First-principles data

a shorted capacitor of wurtzite Al0.67Sc0.33N (0001) between Ru(0001) electrodes, 6 cation planes thick, ordered alloy with zigzag chains of the rarer cation, hcp Ru strained to fit the film, abrupt single-domain model, at the interface that the polarization points away from
functional: r2SCAN+rVV10
remark: not checked against measurements
areal density of contacts from the film's N to the electrode's Ru: 16.9 per nm²
shortest length of contacts from the film's N to the electrode's Ru: 2.06 Å
mean length of contacts from the film's N to the electrode's Ru: 2.29 Å
areal density of contacts from the film's Al to the electrode's Ru: 13.3 per nm²
shortest length of contacts from the film's Al to the electrode's Ru: 2.69 Å
mean length of contacts from the film's Al to the electrode's Ru: 2.91 Å